1. orthorhombic LuFeO3, ion: Li, by: interstitial, directions: 1: a learned potential (on structures that it relaxed and DFT didn't) migration barrier for interstitial Li along the easiest path, by a learned potential 1.13 eV